Within rev-vdW-DF2, Al(CH$_3$)Br$_2$* → AlBr$_2$* + CH$_3$* on Mo(110) (remark: this method missed its lab check; a lower path, on which other bonds change too, may exist; only an estimate, as no saddle converged; a reactant or product has no intact minimum) is found to have a transition-state level on the energy profile, with the gas-phase reactant as zero of -0.06 eV. the reaction H2O* → OH* + H* on Ru(0001) precovered with 1.9 (EtCp) per nm² (1.59 nm² cell) was studied in rev-vdW-DF2 (remark: this method missed its lab check on clean surfaces' barriers; any barrier to entering the layer is left out), where its transition-state level on the energy profile, with the gas-phase reactant as zero equals 0.12 eV.